According to r2SCAN meta-GGA, V_O with added Cl near the a-HfO<sub>2</sub>/a-SiO<sub>2</sub> interface (5.5 Å into the a-HfO<sub>2</sub> from interface 1) (remark: one site in one model; the glass itself may hold the carrier; includes a wider rearrangement of the stack; its depth differs with its charge; the same calculation in HSE06 missed its lab check) has a (0/-1) charge transition level above the a-HfO<sub>2</sub> VBM of 4.29 eV.